Simulation summary

Q: What does r2SCAN give for SrB2O4 (Pbcn)?
A: The high-frequency relative permittivity is 2.67.